Simulation summary

SrTa4O11 in P6322, Fe substituting for Ta (site 2 of 2), 1 in 8 / PBEsol+DMFT / largest lasting moment of a d shell in the paramagnet: 2.997 μB / largest instantaneous moment of a d shell: 3.247 μB
tetragonal CoCaF4 in I41/a / PBEsol+DMFT / largest lasting moment of a d shell in the paramagnet: 2.936 μB / largest instantaneous moment of a d shell: 2.947 μB
tetragonal Al3Fe4Si in P4/mmm / PBEsol+DMFT / largest lasting moment of a d shell in the paramagnet: 0.529 μB / largest instantaneous moment of a d shell: 1.695 μB / mass enhancement of the quasiparticles: 1.569
Zn2Cr3AlSe8 in R-3m, neutral Cr interstitial, 28-atom cell / PBEsol+DMFT / largest lasting moment of a d shell in the paramagnet: 4.502 μB / largest instantaneous moment of a d shell: 4.561 μB
tetragonal CoLaGeN in P4/nmm, neutral vacant Co site, supercell of 32 atoms / PBEsol+DMFT / largest lasting moment of a d shell in the paramagnet: 0.266 μB / largest instantaneous moment of a d shell: 1.409 μB
Hf4CrN5 in R-3m, neutral N vacancy (site 1 of 3), 40-atom cell / PBEsol+DMFT / largest lasting moment of a d shell in the paramagnet: 2.302 μB / largest instantaneous moment of a d shell: 2.669 μB
orthorhombic MnCa2O4 in Pbam / PBEsol+DMFT / largest lasting moment of a d shell in the paramagnet: 3.017 μB / largest instantaneous moment of a d shell: 3.209 μB
orthorhombic Ti2CaO4 in Cmcm / PBEsol+DMFT / largest lasting moment of a d shell in the paramagnet: 0.219 μB / largest instantaneous moment of a d shell: 1.336 μB
tetragonal Ga3NiCo2 in P4/mmm, (110) face, d_slab = 3.9 Å / PBEsol+DMFT / largest lasting moment of a d shell in the paramagnet: 1.103 μB / largest instantaneous moment of a d shell: 1.624 μB / mass enhancement of the quasiparticles: 3.531
FePt2 in I4/mmm, (101) surface, 13.2 Å film / PBEsol+DMFT / largest lasting moment of a d shell in the paramagnet: 2.894 μB / largest instantaneous moment of a d shell: 3.046 μB
trigonal PdCo in P3m1 / PBEsol+DMFT / largest lasting moment of a d shell in the paramagnet: 1.775 μB / largest instantaneous moment of a d shell: 1.955 μB
Co3Fe2, slab model of the (0001) surface, ~10 Å slab cut parallel to the {111} planes of the cubic parent structure / PBEsol+DMFT (remark: not the ground state) / largest lasting moment of a d shell in the paramagnet: 1.903 μB / largest instantaneous moment of a d shell: 2.459 μB / mass enhancement of the quasiparticles: 2.978
Heusler InPd2Zr / PBEsol+DMFT / largest lasting moment of a d shell in the paramagnet: 0.006 μB / largest instantaneous moment of a d shell: 0.757 μB / mass enhancement of the quasiparticles: 1.015
tetragonal Pt2WTiSi4 in P4/mmm, Ta atom occupying a Ti lattice site, substitution level 1/4 / PBEsol+DMFT / largest lasting moment of a d shell in the paramagnet: 0.179 μB / largest instantaneous moment of a d shell: 1.637 μB
MnFeGa in I4mm, (110) surface, 7.3 Å film / PBEsol+DMFT / largest lasting moment of a d shell in the paramagnet: 2.892 μB / largest instantaneous moment of a d shell: 3.225 μB
orthorhombic Co5FeZr6 in Cmmm / PBEsol+DMFT / largest lasting moment of a d shell in the paramagnet: 0.616 μB / largest instantaneous moment of a d shell: 1.802 μB / mass enhancement of the quasiparticles: 1.882